TM gives MoWNi6Ga4 (I4/mmm) (remark: doubtful: it includes the strain energy of another functional's geometry) an energy relative to the composition-weighted average of WNi3Ga2 and MoNi3Ga2 in their P4/mmm forms of -1.490 meV per atom.